Simulation summary

1. dissociation of adsorbed Ti(NH)F2 into adsorbed Ti(NH)F and F on the N/Ti-terminated TiN(100) surface: RPBE//rev-vdW-DF2 (remark: this method puts whole depositions too far uphill) reaction energy at infinite separation of the adsorbed species 0.94 eV
2. reaction Ru(chd)(CO)3* → Ru(CO)3* + chd* on Ru(0001), chd: 1,3-cyclohexadiene: r2SCAN+rVV10//rev-vdW-DF2 (remark: this method puts whole depositions too far uphill) reaction energy at infinite separation of the adsorbed species -0.62 eV